First-principles data

crystal  symmetry  functional  log moment slope with log volume  hydrostatic bulk modulus [GPa]
Fe2CoAl4  I4/mmm  r²SCAN  2.21  112